At the r2SCAN level, monoclinic HfTaNiSi2 [C2/m] shows an interband ε_2 averaged over 800–2500 nm of 28.
At the r2SCAN level, rhombohedral Zr6NS [R32] shows an interband ε_2 averaged over 800–2500 nm of 36.
At the r2SCAN level, hexagonal CaPt2B [P6222] shows an interband ε_2 averaged over 800–2500 nm of 30.
According to r2SCAN, La2Ir4InAs3 [P-4m2] has an interband ε_2 averaged over 800–2500 nm of 22.